According to LDA, RbBr (Pm-3m) (-1% biaxial strain in the (001) plane) has a static permittivity of 6.6. In the lab, unstrained RbBr (Fm-3m) shows a static permittivity of 4.8.
According to PBE+D3(BJ), VSn$_{3}$S$_{8}$ (#10) (under uniaxial strain of -2.4% in the [010] direction) has a lattice constant a of 6.331 Å, a lattice constant b of 3.482 Å, a lattice constant c of 11.36 Å, a density of 4.402 g/cm³, a mean distance to the nearest neighbour of 2.480 Å and a shortest distance from S to its first shell of neighbours of 2.372 Å.